Relaxed structures from a DFT study of these cases:
- N on O's site with added H near the interface of amorphous Al2O3 on amorphous InGaZnO4
- N on O's site near the interface of amorphous Al2O3 on amorphous InGaZnO4

They can include metastable forms and reference structures, such as a clean host or a free molecule. Learned potentials proposed many of the starting structures, and made any amorphous part.

A periodic cell (Al52Ga20HIn20NO157Zn20, charge +4, net moment 2 μB), relaxed in r2SCAN:
271
Lattice="11 0 0 0 11 0 0 0 25.6374" pbc="T T T"
Ga 8.29 3.647 0.228
O 7.548 9.447 0.289
O 0.256 9.898 0.285
In 2.519 3.864 0.439
Zn 3.526 0.498 0.624
Zn 6.86 0.21 0.661
O 5.699 7.16 0.711
O 8.968 5.261 0.929
Ga 5.74 5.26 0.957
In 10.927 6.115 1.057
In 3.535 7.485 1.094
In 9.393 9.056 1.091
O 5.873 3.169 1.183
O 1.37 7.685 1.152
O 3.869 5.259 1.417
O 3.116 2.18 1.618
O 8.988 2.604 1.609
O 3.33 9.797 1.572
Zn 10.897 2.856 1.663
O 0.37 0.942 1.77
Zn 1.458 9.608 1.866
O 0.828 4.469 2.177
O 5.819 0.255 2.385
O 9.656 7.439 2.52
Ga 5.793 2.076 2.598
Zn 8.445 5.676 2.729
O 8.804 10.413 2.706
O 6.361 5.431 2.822
Ga 10.385 0.238 3.149
O 4.228 7.678 3.08
Zn 4.41 4.708 3.258
Ga 2.81 1.955 3.382
In 4.333 9.877 3.409
Zn 8.759 2.747 3.493
O 0.463 9.687 3.579
O 4.574 2.769 3.896
Ga 1.185 4.863 3.949
O 1.148 6.736 3.857
Ga 10.763 7.925 3.945
O 7.037 2.035 4.02
In 6.103 7.237 3.962
O 9.217 4.508 4.097
O 2.998 0.344 4.167
O 1.589 2.915 4.308
O 9.957 1.452 4.43
In 7.508 10.867 4.429
O 3.067 5.116 4.565
Zn 2.966 7.124 4.568
O 6.031 9.299 4.568
O 7.823 6.912 5.087
Zn 1.705 10.176 5.078
O 3.144 8.918 5.266
Ga 5.653 2.225 5.448
Zn 10.968 2.61 5.59
O 4.933 6.827 5.702
O 10.515 7.922 5.741
O 0.553 4.643 5.801
In 8.434 5.079 5.852
O 8.845 10.179 5.898
O 6.359 0.671 6.1
In 2.574 3.787 6.153
O 6.522 3.917 6.236
In 4.8 8.747 6.536
O 4.133 2.364 6.595
Zn 0.181 6.324 6.632
In 8.623 8.223 6.619
Zn 5.15 5.493 6.925
O 0.985 10.482 6.858
O 1.376 2.273 7.058
H 6.582 3.568 7.142
O 9.631 2.378 7.199
In 9.957 0.172 7.331
Zn 2.699 0.767 7.331
O 9.275 6.079 7.441
O 1.586 7.193 7.621
O 6.772 8.781 7.588
O 4.14 10.438 7.713
O 3.663 4.672 7.836
Ga 0.973 8.889 7.886
In 6.296 10.932 8.066
Ga 4.316 2.886 8.429
O 10.149 8.925 8.424
N 6.437 5.691 8.472
O 6.077 2.09 8.637
O 8.305 0.258 8.736
In 8.166 2.448 8.716
In 0.303 2.91 8.747
O 4.334 7.832 8.669
Zn 2.877 6.409 8.788
O 7.111 4.782 8.98
O 3.092 1.666 9.198
O 1.947 9.577 9.332
O 10.859 0.903 9.367
Zn 9.331 5.616 9.351
Ga 3.792 9.504 9.437
In 6.317 7.886 9.506
O 9.556 3.727 9.666
O 1.618 4.007 9.914
O 5.603 9.964 9.94
Zn 1.604 0.29 10.027
Ga 9.887 8.129 10.095
O 4.591 3.505 10.245
O 8.194 7.256 10.157
O 10.787 6.563 10.328
In 9.304 0.293 10.704
Zn 5.937 2.1 10.721
O 7.874 1.879 10.812
Ga 2.764 2.821 10.825
O 2.982 6.397 10.75
Ga 4.295 5.087 11.123
O 5.587 6.368 11.232
O 9.817 9.435 11.389
O 1.942 1.367 11.54
In 1.134 5.443 11.532
O 3.463 9.375 11.563
In 9.149 3.16 11.843
Ga 4.312 7.664 11.95
Zn 7.622 6.567 11.993
Zn 5.299 10.375 12.027
O 5.221 1.245 12.243
O 3.119 4.142 12.249
O 10.96 3.843 12.29
O 5.926 8.575 12.319
O 7.994 4.764 12.405
O 10.051 1.129 12.574
Ga 0.886 1.281 13.01
Ga 9.867 8.934 13.209
Ga 2.367 9.183 13.213
O 8.344 7.841 13.326
O 0.625 8.293 13.316
O 3.308 7.45 13.428
O 0.914 5.638 13.65
Ga 6 1.954 13.737
O 7.839 2.314 13.816
O 5.793 3.809 13.796
O 1.549 10.781 13.816
Zn 3.916 4.242 13.989
Ga 6.764 8.628 13.984
Al 0.112 4.122 14.102
Al 7.658 4.194 14.057
O 1.018 2.58 14.243
O 6.504 10.429 14.177
Al 0.732 7.066 14.608
O 9.574 10 14.66
In 9.229 1.062 14.833
O 9.433 4.072 14.79
O 7.361 5.668 15.035
O 3.19 9.338 14.998
O 4.096 5.779 15.324
Al 3.681 7.616 15.301
O 5.715 7.714 15.306
O 5.368 1.536 15.45
O 10.248 7.31 15.517
Al 2.004 10.5 15.59
O 3.128 3.501 15.698
Al 6.238 0.023 15.804
O 2.004 6.92 15.763
Al 5.773 5.846 15.889
Al 8.691 6.529 15.921
Al 1.339 2.557 16.036
O 0.713 4.338 15.994
Al 2.413 5.177 16.099
O 2.253 1.081 16.246
Al 9.876 9.027 16.196
O 7.884 0.369 16.342
O 10.489 1.99 16.312
O 8.193 8.258 16.314
O 0.56 9.7 16.317
Al 4.616 2.83 16.46
Al 9.747 3.657 16.637
O 5.731 4.192 16.727
O 5.56 9.807 16.851
Al 6.551 8.274 16.996
O 8.047 2.918 17.215
O 8.916 5.25 17.154
O 3.95 7.732 17.296
O 6.597 6.443 17.436
Al 7.258 4.46 17.607
O 2.768 10.249 17.649
Al 7.901 1.284 17.847
O 2.52 5.264 17.849
Al 4.202 9.364 17.87
O 4.25 2.041 17.95
O 1.511 2.641 18
Al 1.036 9.65 18.031
Al 2.621 1.112 18.124
Al 2.734 6.94 18.346
O 10.148 9.157 18.383
O 10.308 3.57 18.452
O 1.373 8.025 18.57
O 6.463 0.637 18.651
Al 10.895 1.868 18.715
Al 1.158 4.362 18.651
O 0.88 0.26 18.796
O 9.345 0.906 18.773
O 6.792 8.568 18.75
O 0.121 5.801 18.854
Al 9.457 5.109 19.212
Al 7.221 6.846 19.194
O 7.481 4.806 19.33
Al 10.705 7.489 19.259
O 8.961 6.9 19.351
Al 5.088 1.586 19.484
O 4.561 9.393 19.644
Al 9.476 10.338 19.598
Al 6.383 10.035 19.807
O 3.323 0.935 19.878
O 3.462 6.78 19.947
O 1.891 4.271 20.335
O 0.469 1.948 20.448
O 5.971 2.865 20.446
O 5.962 6.445 20.389
O 8.005 10.251 20.499
Al 0.993 0.212 20.697
Al 6.156 4.672 20.789
Al 4.846 7.812 20.756
O 2.095 9.78 20.842
O 5.56 0.411 20.887
O 9.79 4.731 20.924
Al 3.762 10.527 20.942
O 0.123 7.509 20.987
O 10.473 10.342 21.015
Al 2.956 5.512 21.064
Al 1.32 3.029 21.481
O 6.199 8.849 21.471
O 4.382 4.619 21.66
Al 6.587 1.711 21.792
Al 0.056 5.811 21.813
Al 1.68 8.189 21.769
O 3.619 8.229 22.034
Al 7.62 9.649 22.12
O 8.262 2.337 22.198
O 1.819 6.295 22.162
O 7.208 4.861 22.287
Al 8.889 4.174 22.363
O 0.988 0.482 22.505
O 2.696 2.47 22.512
O 0.426 3.975 22.63
Al 10.619 10.233 22.83
O 3.865 10.94 22.758
Al 4.143 3.395 22.919
O 7.029 0.13 23.028
O 9.073 9.074 22.965
O 5.603 2.409 23.123
O 9.792 5.939 23.096
Al 2.454 0.854 23.295
O 0.785 8.877 23.278
Al 6.597 5.756 23.686
O 5.038 6.439 23.703
Al 4.139 7.9 23.659
Al 5.361 10.817 23.714
Al 8.646 1.627 23.802
Al 9.274 7.463 23.752
O 9.992 0.501 24.169
O 9.303 3.489 24.166
O 7.584 7.156 24.215
Al 0.074 3.904 24.314
O 5.356 9.123 24.273
O 4.062 3.483 24.699
O 2.821 8.023 24.797
O 2.106 0.53 24.955
Al 5.703 2.613 25.005
Al 1.035 8.406 25.013
O 7.486 1.916 25.147
O 6.675 4.561 25.055
O 5.183 0.79 25.216
O 1.022 5.113 25.179
O 10.263 7.669 25.222
Al 6.542 8.196 25.211
O 0.556 2.571 25.384
Al 0.403 0.724 25.507

A periodic cell (Al52Ga20HIn20NO157Zn20, charge +4, net moment 2 μB), relaxed in r2SCAN:
271
Lattice="11 0 0 0 11 0 0 0 25.6374" pbc="T T T"
Ga 8.289 3.659 0.233
O 0.275 9.863 0.249
O 7.535 9.457 0.297
In 2.514 3.847 0.457
Zn 6.871 0.227 0.709
Zn 3.512 0.526 0.655
O 5.708 7.159 0.737
Ga 5.757 5.249 0.976
O 8.939 5.265 0.979
In 10.919 6.097 1.053
In 3.559 7.483 1.073
In 9.397 9.072 1.051
O 5.863 3.157 1.2
O 1.391 7.661 1.166
O 3.868 5.249 1.435
O 8.961 2.584 1.601
Zn 10.88 2.786 1.58
O 3.364 9.809 1.605
O 0.351 0.885 1.714
O 3.07 2.181 1.663
Zn 1.476 9.61 1.833
O 0.718 4.407 2.169
O 5.917 0.286 2.515
O 9.655 7.476 2.476
Ga 5.882 2.132 2.673
O 8.813 10.409 2.701
O 6.386 5.415 2.824
Zn 8.449 5.777 2.779
Ga 10.408 0.197 3.131
O 4.194 7.64 3.092
Zn 4.389 4.685 3.241
Ga 2.868 2.022 3.456
Zn 8.869 2.774 3.485
In 4.324 9.891 3.46
O 0.493 9.644 3.565
O 0.963 6.558 3.842
O 4.624 2.819 3.92
Ga 10.699 7.926 3.94
Ga 0.54 4.726 4.002
In 6.089 7.205 3.972
O 7.141 2.157 4.062
O 9.523 4.551 4.083
O 2.964 0.37 4.196
O 1.693 3.114 4.34
Zn 2.684 7.199 4.298
O 10.111 1.497 4.355
In 7.454 10.869 4.394
O 6 9.244 4.591
O 3.435 5.354 4.817
O 7.955 6.828 4.863
Zn 1.699 10.164 5.102
O 3.117 8.833 5.232
H 4.16 5.912 5.331
Ga 5.829 2.383 5.574
Zn 0.078 2.447 5.676
O 10.525 7.934 5.737
In 8.434 4.997 5.818
O 8.835 10.157 5.829
O 5.194 6.687 5.86
O 0.538 4.64 5.953
O 6.371 0.695 6.063
In 2.586 3.895 6.183
O 6.759 3.871 6.39
In 8.588 8.185 6.538
O 4.188 2.455 6.571
In 4.741 8.621 6.573
Zn 0.146 6.356 6.712
O 0.977 10.478 6.855
Zn 5.469 5.234 7.049
O 1.459 2.275 7.059
O 9.665 2.305 7.161
Zn 2.755 0.779 7.317
In 9.917 0.1 7.352
O 9.196 6.122 7.396
O 6.77 8.738 7.55
O 1.604 7.205 7.627
O 4.13 10.392 7.659
O 3.731 4.713 7.84
Ga 0.987 8.898 7.903
In 6.28 10.903 8.014
Ga 4.334 2.883 8.424
O 10.155 8.937 8.41
In 8.053 2.537 8.538
O 8.269 0.282 8.693
O 6.015 1.991 8.679
In 0.287 2.881 8.721
N 6.418 5.621 8.739
O 4.337 7.833 8.674
Zn 2.922 6.378 8.764
O 3.102 1.647 9.184
O 7.133 4.774 9.289
Zn 9.317 5.641 9.32
O 1.955 9.584 9.339
O 10.86 0.881 9.351
Ga 3.794 9.508 9.441
O 9.536 3.735 9.547
In 6.326 7.897 9.507
O 1.608 3.994 9.881
O 5.6 9.959 9.916
Zn 1.603 0.301 10.019
Ga 9.886 8.153 10.089
O 4.579 3.498 10.248
O 8.198 7.287 10.164
O 10.782 6.576 10.294
In 9.266 0.338 10.66
O 7.875 1.934 10.726
Zn 5.934 2.055 10.7
O 2.987 6.395 10.736
Ga 2.763 2.823 10.803
Ga 4.298 5.08 11.128
O 5.576 6.365 11.292
O 9.805 9.477 11.363
O 1.942 1.376 11.532
In 1.135 5.444 11.499
O 3.46 9.381 11.56
In 9.136 3.207 11.743
Zn 7.611 6.58 11.992
Ga 4.304 7.665 11.954
Zn 5.287 10.382 12.035
O 5.214 1.248 12.242
O 3.096 4.147 12.24
O 10.944 3.851 12.253
O 5.918 8.59 12.31
O 8.008 4.785 12.404
O 10.028 1.152 12.547
Ga 0.86 1.292 12.983
Ga 9.857 8.962 13.176
Ga 2.353 9.194 13.201
O 8.34 7.859 13.314
O 0.61 8.304 13.294
O 3.288 7.462 13.425
O 0.895 5.64 13.624
Ga 5.985 1.973 13.73
O 7.819 2.323 13.807
O 5.782 3.827 13.787
O 1.528 10.793 13.8
Zn 3.902 4.25 13.976
Al 7.661 4.195 14.042
Ga 6.759 8.636 13.974
Al 0.093 4.125 14.071
O 1.001 2.588 14.223
O 6.493 10.432 14.173
Al 0.722 7.069 14.581
O 9.567 10.017 14.636
In 9.217 1.081 14.805
O 9.427 4.076 14.783
O 7.358 5.67 15.029
O 3.171 9.348 14.993
O 4.085 5.787 15.317
Al 3.664 7.623 15.292
O 5.709 7.72 15.299
O 5.358 1.544 15.444
O 10.241 7.316 15.498
Al 1.981 10.512 15.571
O 3.117 3.505 15.689
O 1.987 6.923 15.747
Al 6.232 0.031 15.796
Al 5.766 5.85 15.875
Al 8.688 6.532 15.911
Al 1.326 2.56 16.018
O 0.702 4.341 15.987
Al 2.399 5.182 16.087
O 2.241 1.085 16.238
Al 9.867 9.033 16.156
O 7.88 0.377 16.33
O 10.481 1.993 16.299
O 8.191 8.264 16.307
O 0.544 9.709 16.313
Al 4.607 2.837 16.452
Al 9.749 3.663 16.625
O 5.722 4.198 16.721
O 5.557 9.815 16.848
Al 6.547 8.28 16.986
O 8.045 2.924 17.209
O 8.915 5.256 17.15
O 3.938 7.739 17.287
O 6.592 6.448 17.428
Al 7.253 4.465 17.595
O 2.759 10.256 17.654
Al 7.902 1.288 17.835
O 2.512 5.269 17.838
O 4.245 2.045 17.945
Al 4.194 9.371 17.862
O 1.505 2.641 17.997
Al 1.025 9.652 18.026
Al 2.615 1.115 18.117
Al 2.728 6.942 18.338
O 10.306 3.572 18.447
O 10.149 9.157 18.401
O 6.465 0.645 18.65
Al 1.155 4.363 18.643
O 1.37 8.028 18.567
Al 10.892 1.871 18.714
O 6.789 8.571 18.745
O 0.874 0.261 18.8
O 9.341 0.91 18.773
O 0.12 5.802 18.863
Al 9.453 5.108 19.204
Al 7.216 6.847 19.184
O 7.471 4.806 19.323
O 8.955 6.897 19.349
Al 10.698 7.494 19.255
Al 5.086 1.592 19.478
O 4.561 9.398 19.639
Al 9.475 10.343 19.598
Al 6.384 10.042 19.797
O 3.323 0.941 19.878
O 3.462 6.778 19.939
O 1.9 4.266 20.326
O 5.961 6.447 20.388
O 0.468 1.946 20.453
O 5.962 2.869 20.455
O 8.003 10.251 20.5
Al 0.992 0.211 20.699
Al 4.844 7.816 20.744
Al 6.157 4.676 20.787
O 2.101 9.783 20.849
O 5.562 0.414 20.886
O 9.779 4.726 20.919
Al 3.768 10.535 20.939
O 0.116 7.51 20.985
O 10.47 10.344 21.018
Al 2.958 5.511 21.059
Al 1.328 3.029 21.474
O 6.193 8.849 21.475
O 4.38 4.625 21.677
Al 6.577 1.713 21.795
Al 0.05 5.808 21.797
Al 1.68 8.183 21.758
O 3.619 8.214 22.03
Al 7.614 9.648 22.118
O 8.253 2.337 22.208
O 1.813 6.29 22.152
O 7.202 4.86 22.294
Al 8.886 4.173 22.364
O 0.989 0.472 22.517
O 2.696 2.465 22.516
O 0.427 3.976 22.618
Al 10.617 10.217 22.823
O 3.878 10.936 22.763
Al 4.14 3.392 22.931
O 7.033 0.129 23.04
O 9.067 9.063 22.964
O 5.593 2.392 23.14
O 9.788 5.929 23.087
Al 2.462 0.845 23.293
O 0.784 8.859 23.269
Al 6.595 5.751 23.695
O 5.04 6.441 23.74
Al 9.273 7.451 23.744
Al 4.145 7.903 23.652
Al 5.365 10.82 23.737
Al 8.628 1.607 23.804
O 9.98 0.479 24.167
O 9.305 3.49 24.177
O 7.587 7.149 24.23
Al 0.082 3.89 24.299
O 5.355 9.12 24.282
O 4.057 3.469 24.716
O 2.825 8.02 24.793
O 2.128 0.504 24.954
Al 5.7 2.602 25.025
Al 1.039 8.376 24.997
O 6.671 4.555 25.065
O 7.481 1.914 25.154
O 1.026 5.09 25.187
O 10.273 7.643 25.212
Al 6.54 8.192 25.219
O 5.189 0.776 25.26
O 0.574 2.536 25.337
Al 0.411 0.689 25.465

A periodic cell (Al52Ga20HIn20NO157Zn20, charge +4, net moment 2 μB), relaxed in r2SCAN:
271
Lattice="11 0 0 0 11 0 0 0 25.6374" pbc="T T T"
Ga 8.299 3.639 0.247
O 7.554 9.45 0.287
O 0.27 9.882 0.274
In 2.53 3.858 0.464
Zn 3.532 0.505 0.636
Zn 6.882 0.214 0.689
O 5.706 7.161 0.715
O 8.976 5.252 0.945
Ga 5.765 5.263 0.968
In 10.934 6.103 1.052
In 3.548 7.473 1.101
In 9.401 9.053 1.082
O 5.905 3.152 1.205
O 1.382 7.673 1.164
O 3.893 5.253 1.423
O 3.142 2.168 1.643
O 9.015 2.587 1.611
O 3.365 9.795 1.58
Zn 10.926 2.834 1.654
O 0.379 0.92 1.751
Zn 1.486 9.614 1.846
O 0.861 4.45 2.152
O 5.901 0.252 2.463
O 9.669 7.438 2.506
Ga 5.867 2.089 2.653
O 8.819 10.398 2.698
O 6.393 5.422 2.824
Zn 8.481 5.677 2.76
Ga 10.402 0.219 3.136
O 4.243 7.667 3.094
Zn 4.451 4.672 3.255
Ga 2.905 1.938 3.421
In 4.358 9.858 3.425
Zn 8.843 2.761 3.502
O 0.493 9.676 3.557
O 4.643 2.773 3.934
Ga 1.208 4.816 3.931
O 1.119 6.696 3.899
Ga 10.77 7.934 3.921
O 7.123 2.074 4.048
In 6.106 7.195 4.002
O 9.321 4.523 4.104
O 3.031 0.312 4.198
O 1.639 2.892 4.287
O 10.005 1.424 4.429
In 7.487 10.867 4.407
O 3.085 5.106 4.526
Zn 2.968 7.087 4.549
O 6.024 9.264 4.612
O 7.867 6.872 5.067
Zn 1.713 10.144 5.08
O 3.123 8.848 5.299
Ga 5.832 2.347 5.557
Zn 0.026 2.586 5.566
O 10.545 7.978 5.728
O 0.627 4.599 5.804
In 8.375 4.985 5.837
O 4.993 6.729 5.76
O 8.814 10.136 5.869
O 6.419 0.695 6.111
In 2.646 3.785 6.137
O 6.676 3.867 6.389
Zn 0.236 6.333 6.438
In 4.804 8.668 6.531
O 4.192 2.367 6.589
In 8.625 8.185 6.597
O 0.947 10.448 6.834
Zn 5.369 5.294 6.889
O 1.44 2.227 7
O 9.672 2.347 7.154
In 9.923 0.168 7.271
Zn 2.766 0.773 7.26
O 9.327 6.055 7.372
O 6.776 8.742 7.623
O 1.494 7.125 7.679
O 4.139 10.415 7.665
O 3.728 4.671 7.818
Ga 0.93 8.856 7.839
In 6.299 10.913 8.044
Ga 4.355 2.877 8.42
O 10.105 8.864 8.417
In 8.061 2.57 8.518
N 6.461 5.703 8.589
O 4.263 7.822 8.626
O 8.296 0.307 8.688
O 6.025 1.999 8.714
In 0.368 2.774 8.703
Zn 2.899 6.331 8.72
Zn 10.046 5.478 9.02
O 3.067 1.681 9.178
O 7.173 4.874 9.175
O 10.885 0.82 9.336
O 1.9 9.544 9.305
Ga 3.733 9.503 9.354
O 9.625 3.702 9.537
In 6.191 7.89 9.506
O 1.587 4.021 9.881
H 8.149 6.431 9.903
O 5.524 9.933 9.929
Zn 1.625 0.256 10.043
Ga 9.937 8.146 10.104
O 4.583 3.513 10.253
O 8.126 7.332 10.271
O 10.807 6.575 10.368
In 9.274 0.353 10.639
O 7.895 1.985 10.705
Zn 5.96 2.095 10.73
O 3.005 6.408 10.732
Ga 2.759 2.83 10.785
Ga 4.311 5.088 11.128
O 5.575 6.401 11.281
O 9.726 9.452 11.364
O 1.925 1.39 11.527
In 1.202 5.436 11.579
O 3.365 9.398 11.57
In 9.156 3.252 11.713
Ga 4.216 7.685 11.948
Zn 5.17 10.397 11.98
O 5.194 1.255 12.233
O 3.088 4.167 12.239
Zn 7.445 6.565 12.21
O 10.944 3.881 12.279
O 7.97 4.774 12.412
O 5.814 8.621 12.356
O 10.02 1.165 12.515
Ga 0.841 1.303 12.983
Ga 9.803 8.97 13.194
Ga 2.298 9.203 13.216
O 8.253 7.911 13.345
O 0.554 8.302 13.297
O 3.221 7.451 13.429
O 0.891 5.644 13.673
Ga 5.967 1.922 13.751
O 7.795 2.3 13.824
O 5.76 3.793 13.777
O 1.489 10.803 13.815
Zn 3.893 4.233 13.99
Ga 6.677 8.713 14.003
Al 0.071 4.128 14.102
Al 7.636 4.161 14.054
O 0.983 2.591 14.232
O 6.465 10.504 14.213
Al 0.689 7.086 14.606
O 9.54 10.029 14.65
In 9.194 1.088 14.829
O 9.398 4.061 14.788
O 7.326 5.676 15.003
O 3.139 9.35 14.99
O 4.061 5.794 15.314
Al 3.631 7.628 15.302
O 5.672 7.736 15.308
O 5.336 1.561 15.48
O 10.197 7.327 15.503
Al 1.961 10.519 15.588
O 3.093 3.515 15.697
O 1.957 6.936 15.769
Al 6.215 0.061 15.857
Al 5.741 5.86 15.877
Al 8.641 6.549 15.921
Al 1.304 2.563 16.032
O 0.673 4.342 15.998
Al 2.37 5.191 16.091
O 2.228 1.095 16.247
Al 9.834 9.048 16.184
O 10.463 1.998 16.309
O 8.156 8.282 16.317
O 0.521 9.713 16.317
O 7.876 0.375 16.366
Al 4.579 2.853 16.475
Al 9.726 3.667 16.638
O 5.703 4.211 16.722
O 5.527 9.818 16.863
Al 6.517 8.287 17.002
O 8.887 5.26 17.139
O 8.022 2.928 17.217
O 3.917 7.741 17.295
O 6.582 6.454 17.42
Al 7.234 4.47 17.603
O 2.736 10.259 17.649
O 2.494 5.272 17.841
Al 7.889 1.299 17.864
Al 4.167 9.371 17.879
O 4.22 2.063 17.967
O 1.484 2.648 18.004
Al 1.004 9.657 18.032
Al 2.595 1.121 18.131
Al 2.708 6.944 18.35
O 10.127 9.166 18.397
O 10.283 3.578 18.454
O 6.44 0.648 18.646
O 1.351 8.034 18.572
Al 10.877 1.88 18.733
Al 1.14 4.369 18.655
O 0.858 0.267 18.804
O 9.328 0.924 18.795
O 6.767 8.569 18.755
O 0.102 5.807 18.857
Al 9.438 5.113 19.219
Al 7.202 6.849 19.194
O 7.463 4.814 19.326
Al 10.685 7.496 19.265
O 8.942 6.904 19.352
Al 5.07 1.594 19.494
O 4.541 9.396 19.648
Al 9.465 10.351 19.61
Al 6.365 10.037 19.812
O 3.303 0.937 19.886
O 3.447 6.78 19.946
O 1.885 4.273 20.333
O 5.945 6.443 20.39
O 0.462 1.954 20.46
O 5.965 2.865 20.457
O 7.989 10.255 20.5
Al 0.986 0.216 20.705
Al 6.145 4.672 20.799
Al 4.833 7.813 20.757
O 2.086 9.78 20.849
O 5.545 0.413 20.886
O 9.778 4.731 20.926
O 0.11 7.51 20.991
O 10.462 10.351 21.026
Al 3.752 10.53 20.951
Al 2.95 5.512 21.069
Al 1.323 3.032 21.486
O 6.189 8.849 21.467
O 4.372 4.617 21.669
Al 6.582 1.705 21.805
Al 0.048 5.81 21.814
Al 1.672 8.188 21.772
O 3.611 8.223 22.039
Al 7.61 9.647 22.122
O 8.259 2.337 22.209
O 1.81 6.296 22.161
O 7.202 4.861 22.293
Al 8.886 4.178 22.372
O 0.989 0.482 22.514
O 2.695 2.474 22.523
O 0.423 3.981 22.627
Al 10.615 10.23 22.838
O 3.867 10.94 22.767
Al 4.143 3.396 22.938
O 7.015 0.125 23.024
O 9.065 9.071 22.966
O 5.601 2.405 23.139
O 9.781 5.935 23.094
Al 2.456 0.855 23.302
O 0.782 8.871 23.279
Al 6.595 5.752 23.697
O 5.035 6.43 23.707
Al 4.14 7.894 23.663
Al 5.359 10.814 23.731
Al 8.662 1.639 23.812
Al 9.271 7.46 23.753
O 9.995 0.496 24.174
O 9.313 3.486 24.175
O 7.583 7.153 24.221
Al 0.089 3.897 24.316
O 5.356 9.116 24.274
O 4.067 3.47 24.72
O 2.824 8.015 24.804
O 2.119 0.518 24.961
Al 5.712 2.605 25.026
Al 1.04 8.393 25.012
O 6.681 4.555 25.065
O 5.2 0.778 25.242
O 7.497 1.912 25.155
O 1.035 5.107 25.176
O 10.27 7.657 25.219
Al 6.545 8.199 25.218
O 0.576 2.559 25.374
Al 0.413 0.711 25.502
